DFT results

Formula & Space group & System & Theory & Remark & Result \\
\hline
trigonal AlBInP$_3$ & P3m1, no. 156 & (11-20) surface, thickness t = 3.7 Å & rMS-RPBEl & - & ionization potential (IP) 5.59 eV \\
F$_8$MgSb$_2$ & - & neutral antimony-site vacancy (V$_{\mathrm{Sb}}$) in a sheet, supercell size: 33 atoms & PBEsol & - & work function Φ 7.48 eV \\
monoclinic ScPdIn$_2$ intermetallic & C2/m, no. 12 & (110) surface, thickness t = 6.7 Å & r²SCAN & - & average nearest-neighbour interatomic distance 2.848 Å; separation of the film's two opposite outermost atomic planes 4.969 Å; closest atom–atom distance 2.667 Å \\
tetragonal magnesium cadmium telluride MgCd$_5$Te$_6$ & P-4m2, no. 115 & neutral cadmium-site vacancy (V$_{\mathrm{Cd}}$) (site 2 of 3), supercell size: 24 atoms & HSE06 & doubtful: the moment doesn't fit the electron count, so bands are partly filled on this k-mesh & calculated largest eigenvalue gap in the neighborhood of the Fermi level 1.317 eV; calculated ε(lowest unoccupied) − ε(highest occupied) 0.000 eV; total spin moment m$_s$ of the cell 1.248 Bohr magnetons; largest local spin magnetic moment μ$_{spin}$ 0.246 Bohr magnetons \\
moncheite (platinum ditelluride) & - & substitutional cobalt on the platinum site (Co$_{\mathrm{Pt}}$), site fraction 1/9 & r²SCAN & - & lattice constant a 4.020 Å; unit-cell parameter c 5.573 Å; mean dopant-site bond length (CN = 6) 2.578 Å; ΔV/V (per-atom volumes) -0.580 % \\
TiPt$_2$ intermetallic & - & (010) thin film, around 8 Å in thickness & PBEsol & - & lattice constant a 2.796 Å; b 8.520 Å; average nearest-neighbour interatomic distance 2.627 Å; thickness excluding van der Waals radii 5.616 Å \\
rhombohedral CaFNSr & R3m, no. 160 & (11-20) surface, thickness t = 9.0 Å & r²SCAN+SOC & - & calculated direct band gap 1.031 eV \\
monoclinic nickel silver indium antimonide Ni$_3$Ag$_6$InSb & Cm, no. 8 & - & PBEsol & - & ΔH$_f$ 0.10 eV per atom \\
tetragonal CaMg$_4$Ag$_2$ intermetallic & P4$_2$/mnm, no. 136 & (001) surface, thickness t = 9.1 Å & LDA & - & work function Φ 3.19 eV \\
orthorhombic tantalum niobium germanide TaNb$_2$Ge$_6$ & C222, no. 21 & (001) surface, thickness t = 13.5 Å & BEEF-vdW & doubtful: it includes the strain energy of another functional's geometry & surface energy per unit area 1.73 J m-2 \\
vacancy-ordered double perovskite rubidium hafnium chloride & - & substitutional scandium on the hafnium site (Sc$_{\mathrm{Hf}}$), site fraction 1/4 & HSE06 & - & calculated largest eigenvalue gap in the neighborhood of the Fermi level 5.202 eV; calculated ε(lowest unoccupied) − ε(highest occupied) 0.000 eV; largest local spin magnetic moment μ$_{spin}$ 0.117 Bohr magnetons \\
trigonal CoPt$_2$Ni$_3$ intermetallic & P-3m1, no. 164 & (10-10) surface, thickness t = 9.1 Å & HSE12s & doubtful: the run may have ended in a false, metastable or unconverged electronic or spin state & net spin moment 0.99 μB per atom \\
cubic strontium lanthanum gold germanide SrLaAuGe & F-43m, no. 216 & - & HSEsol & - & average DOS within approximately ±0.4 eV of the Fermi level 0.232 states/eV per atom \\
hexagonal Co$_{12}$NiPd$_3$ intermetallic & P-6m2, no. 187 & - & HSE06 & doubtful: it includes the strain energy of another functional's geometry & excess enthalpy over a mechanical mixture of P-6m2 Co$_3$Ni and P-6m2 Co$_3$Pd -0.378 meV per atom \\
rhombohedral sodium hexachlorozirconate (Na$_2$ZrCl$_6$) & R-3, no. 148 & two-dimensional crystal, thickness 1 layer & MS-PBEl & - & calculated direct band gap 4.294 eV \\
triclinic CGe$_6$Si$_5$Sn$_2$ & P1, no. 1 & neutral silicon on the tin site (Si$_{\mathrm{Sn}}$) (site 2 of 2), supercell size: 28 atoms & B3PW91 & doubtful & calculated largest eigenvalue gap in the neighborhood of the Fermi level 0.299 eV; calculated ε(lowest unoccupied) − ε(highest occupied) 0.299 eV \\
tetragonal HfCrPt$_6$ intermetallic & P4/mmm, no. 123 & - & HSE06 & - & average DOS within approximately ±0.4 eV of the Fermi level 0.518 states/eV per atom; spin polarization near E$_F$ 12.06 %; largest local spin magnetic moment μ$_{spin}$ 3.532 Bohr magnetons \\
tetragonal hafnium titanium nitride HfTi$_2$N$_3$ & P4/nmm, no. 129 & - & r²SCAN & - & lattice constant a 3.079 Å; unit-cell parameter c 13.05 Å \\
Ga5Ge & Cmmm & (010) surface, 6.0 Å film & HSE06 & doubtful & average DOS within approximately ±0.2 eV of the Fermi level 0.451 states/eV per atom \\
monoclinic chromium gold selenide CrAuSe$_4$ & P2/m, no. 10 & neutral gold-site vacancy (V$_{\mathrm{Au}}$), supercell size: 24 atoms & r²SCAN+rVV10 & - & calculated ε(lowest unoccupied) − ε(highest occupied) 0.000 eV \\
orthorhombic CaIrAu intermetallic & Imma, no. 74 & - & HSE06 & - & average DOS within approximately ±0.4 eV of the Fermi level 0.512 states/eV per atom \\
Tl2RuCl2Br4 & C2/m & (110) surface, 11.3 Å film & PBEsol & - & net spin moment 0.22 μB per atom \\
tetragonal Cu$_3$Sn intermetallic & I4/mmm, no. 139 & neutral tin-site vacancy (V$_{\mathrm{Sn}}$), supercell size: 32 atoms & r²SCAN+D3(BJ)-ATM & doubtful & average DOS within approximately ±0.4 eV of the Fermi level 0.227 states/eV per atom \\
orthorhombic potassium aurate (KAuO$_2$) & Cmcm, no. 63 & (100) surface, thickness t = 6.5 Å & WC & doubtful: it includes the strain energy of another functional's geometry & surface energy per unit area 0.26 J m-2 \\